Calculated properties

Within ωB97M-V//ωB97X-D3(BJ), the gas-phase ion-pair formation e⁻ + AlMe2(NSi2H6) → AlMe(NSi2H6)⁺ (rearranged) + CH3⁻ + e⁻ (remark: not checked against measurements) is found to have a thermochemical onset at 0 K of 9.62 eV. The reaction triazole → C2H2N3* + H* (by C-H scission; triazole = 1,2,4-triazole) on clean (110) facet of W (1.13 nm² supercell, gas pressure 10 Pa) was studied in transition-state theory on optB88-vdW//r2SCAN+rVV10 (remark: r2SCAN+rVV10 missed its lab check on sticking probabilities; a higher saddle may lie on the way; an upper limit; no saddle was found), where its lg(r_net / s⁻¹) per site, competing pathways excluded, T = 150 °C equals 4.5, its lg(r_net / s⁻¹) per site, competing pathways excluded, T = 250 °C equals 4.4, its lg(r_net / s⁻¹) per site, competing pathways excluded, T = 350 °C equals 4.4 and its lg(r_net / s⁻¹) per site, competing pathways excluded, T = 450 °C equals 4.4. (Gd_Hf, V_O) defect pair at the 180° domain wall parallel to (010) in the polar orthorhombic Pca2₁ phase of HfO2 (Pbca-type wall reversing the tetragonal pattern but keeping polar-layer registry, q = +1 complex involving a 3-coordinate O site, at (0, 0, 0) and (0.25, -0.25, 0.25) in the paraelectric parent cell, one per 53 Å² of wall, switching path with O going through the cation plane) was studied in LDA on r2SCAN+rVV10 geometries (remark: not checked against measurements; uncorrected for its images' field, which can attract the wall), where its activation energy of the single wall step that crosses the defect, taken in the easier direction equals 0.850 eV, its energy barrier for the DW to step through the point defect, hard direction of motion equals 0.979 eV, its overall migration barrier of the domain wall past the defect in the easier direction equals 0.959 eV and its overall energy barrier for the domain wall to pass the defect, harder direction equals 0.999 eV. An H atom (neighbours Zn at 1.76 Å (which has 3 O), Zn at 1.80 Å (4 O); nearest O at 2.22 and 2.30 Å) with the most spin in its sphere at interstitial H (charge 0; as H on metal; nearest metals Zn at 1.8 Å, Zn at 1.8 Å, Ga at 2.4 Å, Ga at 2.7 Å and Zn at 3.0 Å) in In-Ga-Zn oxide (amorphous, 1:3:6 metal atomic ratio) was studied in LAK on r2SCAN geometries (remark: a learned potential made the glass; the structure isn't a minimum in HSE06; this form is never the stable one in HSE06), where its local s spin magnetization inside the PAW sphere equals 0.212 electrons. polar orthorhombic ZrO2 (space group 29) with a cation-site Ce fraction of 6.25% ((111) film, biaxial strain ε = +2%, one Zr30Ce2O64 quasirandom cell, lowest-lying unconstrained +P to −P path found, 32 f.u.) was studied in r2SCAN+rVV10, where its cell volume per cation at the saddle point equals 34.92 Å^3 and its calculated band gap (at the transition state) equals 2.54 eV. Within optB88-vdW//rev-vdW-DF2, SiBrCl* → SiCl* + Br* on the Si/Ti-terminated C54-TiSi2(131) surface (lattice parameters a < b < c) (remark: not checked against measurements) is found to have a reaction energy with each species adsorbed separately of -0.20 eV. Within r2SCAN+rVV10, Gd,Sc-codoped polar orthorhombic (Pca2_1) Hf0.5Zr0.5O2 with Gd on 3.12% and Sc on 3.12% of the cation sites and compensating vacancies on 1.56% of the O sites (zero stress, single Hf15Zr15GdScO63 SQS, lowest-energy unconstrained switching path found, 32 f.u. reversed) (remark: 4f levels left out) is found to have a cell volume per cation at the saddle point of 33.65 Å^3 and a calculated band gap (at the transition state) of 4.27 eV. A surface Ga atom (bonded to 3 O, and to C of the adsorbate; 1.8 Å below the adsorbate-free surface's top heavy atom) beside intact adsorbed CO on bare a-InGaZnO4 (at a coverage of 0.86/nm²) was studied in HSE06 ΔSCF on r2SCAN+rVV10 geometries (remark: its lab check passed, but had no case like this; one small patch, and a learned potential made the glass; its calibration, in a metal, may not carry over; a bond of the surface opens), where its Ga 2p3/2 binding energy (referenced to the vacuum level of the adsorbate-free surface, calibrated to one measured line) equals 1122.96 eV. Within DFT-PBEsol, monoclinic (P21/c) HfO2 with Mg on 6.25% of the cation sites and compensating vacancies on 3.12% of the O sites (clamped to the polar phase's (111) plane at +2% biaxial strain, in its own lowest orientation, one quasi-random Hf30Mg2O62 cell) (remark: not checked against measurements) is found to have a min(a_pc, b_pc, c_pc) of 4.941 Å, an intermediate-length cell edge in the pseudocubic setting of 5.113 Å and a largest of the three pseudocubic cell lengths of 5.274 Å. Within transition-state theory on HSE06-D3(BJ)//r2SCAN+rVV10, the reaction O-H* + MoOCl4 → O-MoOCl3* + HCl on (101) face of α-cristobalite (SiO2) bearing 4.9 single silanol groups per square nanometer (1.63 nm² supercell, gas pressure 10 Pa) (remark: r2SCAN+rVV10 missed its lab check on sticking probabilities; a lower path may exist) is found to have an Arrhenius E_a of the reaction from the adsorbed state at 250 °C of 0.67 eV, a log k (base 10, k in s⁻¹) for the surface reaction from the adsorbed state at 250 °C of 6.5, a decadic logarithm of the reverse reaction rate constant, k in s⁻¹, at 250 °C of 7.3 and a base-10 logarithm of the reactive sticking coefficient, 250 °C of -2.4. a free-standing (001) film of 6 cation layers cut from brookite (Pbca) TiO2 (indexed on a 9.2 × 5.4 × 5.1 Å cell, with 7 H2O taken up on each face per 50 Å² cell) was studied in r2SCAN on r2SCAN+rVV10 geometries (remark: not checked against measurements; these methods wrongly put other TiO2 phases below rutile), where its 0 K formation energy E_f relative to bulk rutile (P42/mnm) and H2O(g) equals -257.9 meV per cation and its relative energy of the corresponding bulk phase (bulk rutile, P42/mnm, taken as zero) equals -28.7 meV per cation. The reaction MoCl5 → MoCl5* (between the inhibitors) at a full inhibitor layer of butanethiol (bound by BuSH → C4H9S* + ½ H2; 5.9 per nm²), less one molecule per cell, on clean (110) facet of Mo (1.54 nm² supercell) was studied in rev-vdW-DF2//r2SCAN+rVV10 (remark: not checked against measurements; the adsorbed precursor is ionized, so this holds only at about one per cell; the inhibitors move aside, over an unknown barrier; the top may be a constrained point on the way into the layer), where its ΔE‡ (from the adsorbed state) equals 0.69 eV. CCHC(CC)CHCHCC* → CCHCCHCHCC* + C2* on Ru(0001) was studied in harmonic transition-state theory on rev-vdW-DF2 (remark: this method missed its lab check on barriers), where its log10 of the rate constant of the forward reaction in s⁻¹ at 200 °C equals -0.2, its log10 of the rate constant of the forward reaction in s⁻¹ at 300 °C equals 2.2, its log10 of the rate constant of the forward reaction in s⁻¹ at 400 °C equals 3.8 and its log10 of the reverse rate constant in s⁻¹ at 300 °C, per site at unit coverages equals 2.8. Sb on the Al site in sapphire (Al2O3) (q = 0) was studied in DFT-r2SCAN, where its O Bader charge averaged over 3 atoms located 2.1 Å from the center of the defect equals -1.60 e, its O Bader charge averaged over 3 atoms located 2.2 Å from the center of the defect equals -1.60 e, its Al Bader charge averaged over 4 atoms located 2.9 Å from the center of the defect equals 2.51 e, its O Bader charge averaged over 3 atoms located 3.1 Å from the center of the defect equals -1.68 e, its O Bader charge averaged over 2 atoms located 3.2 Å from the center of the defect equals -1.67 e and its O Bader charge averaged over 3 atoms located 4.2 Å from the center of the defect equals -1.67 e. Within r2SCAN+rVV10, a surface Rh atom (bonded to 9 Rh, and to Br of the adsorbate; level with the adsorbate-free surface's top heavy atom; one of 6 alike) beside reacted Br2 (split into 2 × Br (on Rh)) on uncovered (111) face of rhodium (at a coverage of 1.01/nm²) (remark: other products may be lower) is found to have a length of the shortest rhodium–rhodium bond of 2.66 Å, a longest Rh–Rh bond of 2.74 Å and a distance from surface Rh to the bonded Br atom of the adsorbate of 2.53 Å. Within PBE0-D3(BJ)//ωB97X-D3(BJ), the GeCl + SiH3Cl abstraction channel of the gas-phase GeCl2 + SiH3 reaction is found to have a 298 K reaction enthalpy of -41.3 kJ/mol. Within harmonic transition-state theory on optB88-vdW//rev-vdW-DF2, the reaction AlH2(N(CH3)3)* → AlH(N(CH3)3)* + H* on Co(0001) (remark: the same calculation in rev-vdW-DF2 missed its lab check on barriers) is found to have a log10 of the rate constant of the forward reaction in s⁻¹ at 200 °C of 13.0, a log10 of the rate constant of the forward reaction in s⁻¹ at 300 °C of 13.1, a log10 of the rate constant of the forward reaction in s⁻¹ at 400 °C of 13.1 and a log10 of the reverse rate constant in s⁻¹ at 300 °C, per site at unit coverages of 12.2. H⁺ dissociation from aqueous [MoO2(C4H4O6)(OH)(H2O)]⁻ to form [MoO2(C4H3O6)(OH)(H2O)]²⁻ (ligand, in any protonation state: L-tartrate) was studied in PBE0-D3(BJ)/SMD//B3LYP-D4 with no outer waters and a literature proton hydration energy (remark: the same calculation in ωB97M-V/SMD missed its lab check; the method's mean absolute error on like measurements is 4.1 log units), where its negative base-10 logarithm of the acid dissociation constant at 25 °C equals 4.1. Within RPBE on r2SCAN geometries, Li substituting for Ti in amorphous TiN (unweighted average over sites) (remark: not checked against measurements; a learned potential made the glass; some hops end in hardly any well; sites were chosen for an easy hop of the host's atom) is found to have a vacancy exchange barrier with a neighboring Ti vacancy of 0.09 eV and an activation energy of the vacancy hop relative to that of Ti itself (difference in barriers minus vacancy binding) of -0.79 eV. Within DFT-r2SCAN, interstitial O in a stack of monoclinic ZrO2(010) between TiN(001) electrodes (2.1 Å from the electrode's outer plane at interface 2, 9.2×10¹³ per cm²) (remark: one site in one model; the defect moves or rebonds away from this site; includes a wider rearrangement of the stack; only its sign was checked against measurements) is found to have a shift in electron barrier height (positive if the EWF increases) of 0.13 eV. Within RPBE, Ta in Im-3m (under a constant hydrostatic pressure of 4 GPa, in tension along [111], other stresses relaxed, stress and strain counted from the hydrostatic state) (remark: past the first instability in r2SCAN) is found to have a true tensile stress at 37.5% strain of 29.3 GPa and a true tensile stress at 40% strain of 28.2 GPa. an O vacancy with added H near the interface of amorphous SiO2 on amorphous InGaZnO4 (model 2) (1.2 Å into the amorphous InGaZnO4 from interface 1) was studied in HISS (remark: one site in one model; the defect moves or rebonds away from this site; a nearby site is lower; a lower structure may be missing; the passivant doesn't stay bonded at the defect; an unsure charge correction; its depth differs with its charge; not checked against measurements), where its energy required to remove the H atom to a free atom, with the Fermi level at the VBM of amorphous InGaZnO4 equals 6.71 eV and its energy required to remove the H atom to a free atom, with the Fermi level at midgap of amorphous InGaZnO4 equals 4.94 eV. wurtzite Al0.75Sc0.25N doped with 8.33% Y on the cation sites (zero stress, one Al32Sc12Y4N48 SQS supercell, coherent switching path through the planar layered-hexagonal structure) was studied in DFT-r2SCAN, where its spontaneous polarization P_s (half the switched charge along c) equals 109.2 μC/cm2. Within r2SCAN-D4//ωB97X-D3(BJ), the gas-phase dissociative electron attachment e⁻ + AlMe2Ph → AlMe2⁻ + Ph (remark: not checked against measurements) is found to have a thermochemical onset at 0 K of 2.99 eV. an isolated pair of neutral O and W atoms (lowest electronic state found, spin-unrestricted) was studied in scalar-relativistic MP2 (remark: unlike r2SCAN's), where its number of spin-up minus spin-down electrons with the atoms 1.5 Å apart equals 2. The reaction SiHCl3(g) → SiCl3* + H* (dissociative adsorption) at the two atoms of one dimer (bare Si and bare Si) on otherwise H-passivated Si(001)-2×1 surface (2.36 nm² surface cell) was studied in transition-state theory on HSE06-D3(BJ)//r2SCAN+rVV10 with a ωB97M-V cluster correction (remark: r2SCAN+rVV10 missed its lab check on barriers), where its lg(r/s⁻¹) per free surface site, gas → TS, 1 Torr, 400 °C equals 1.1, its lg(r/s⁻¹) per free surface site, gas → TS, 1 Torr, 600 °C equals 1.2, its lg(r/s⁻¹) per free surface site, gas → TS, 1 Torr, 800 °C equals 1.3, its lg(r/s⁻¹) per free surface site, gas → TS, 1 Torr, 1000 °C equals 1.4, its lg(k/s⁻¹), adsorbed state → TS, at 400 °C equals 8.8 and its lg(k/s⁻¹), adsorbed state → TS, at 600 °C equals 9.5. Interstitial O diffusion in cubic AlAs (path: the lowest for long-range travel, charge -2) was studied in DFT-PBEsol (remark: not checked against measurements), where its migration barrier equals 2.15 eV. the reaction SiCl3F* → SiCl3* + F* on Mo/Si-terminated tetragonal MoSi2(110) was studied in r2SCAN+rVV10//rev-vdW-DF2 (remark: the same calculation in rev-vdW-DF2 missed its lab check; only an estimate, as no saddle converged), where its reaction barrier measured from the adsorbed reactant equals 1.04 eV and its TS energy vs. gas-phase reactant equals -0.59 eV. the gas-phase reaction Cu(hfac)(vtms) → Cu(hfac) + vtms (hfac: hexafluoroacetylacetonate, vtms: vinyltrimethylsilane, SiC5H12) was studied in a collision-limit estimate on ωB97M(2)//PBE0-D3(BJ) with Lindemann falloff (remark: not checked against measurements), where its decadic logarithm of the maximum rate coefficient in s⁻¹ at 300 °C in 100 Pa of N2 equals 1.8. amorphous gallium zinc oxide (1:2 Ga:Zn) with one O replaced by F (O site with Ga–O = 1.82 Å and Zn–O = 1.92, 1.99 Å before defect formation) was studied in HISS (remark: a learned potential made the glass; not checked against measurements; one site in one model; includes a lasting rearrangement of the glass), where its (−1/+1) defect level below the bottom of the conduction band equals -0.48 eV. An O atom (of a hydroxyl; neighbours Zn at 2.02 Å (which has 4 O), In at 2.12 Å (5 O); H at 0.978 Å; 0.98 Å from the defect) at interstitial H (charge +1; as a hydroxyl; nearest metals Zn at 2.4 Å, In at 2.4 Å, Zn at 2.6 Å, Ga at 2.7 Å and Zn at 2.9 Å) in amorphous In-Ga-Zn oxide (In:Ga:Zn = 2:2:1) was studied in DFT-r2SCAN (remark: not checked against measurements; a learned potential made the glass; without the cell's charged background, about 0.2 eV higher per unit of positive charge; with the core hole its sign may differ), where its initial-state ΔBE(O 1s) vs. the O mean in the defect-free film equals 0.73 eV and its change in the atom's initial-state O 1s binding energy on introducing the defect equals 1.07 eV. Within DFT-r2SCAN, an In atom (bonded to 6 O at 2.12 to 2.57 Å) in amorphous In-Zn mixed oxide with a molar In-to-Zn ratio of 1:1 (pristine, quenched model 3) (remark: such values missed their lab check, which had only other elements; a learned potential made the glass) is found to have a QCC C_Q for In-115 of -218 MHz and a η (EFG) of 0.84.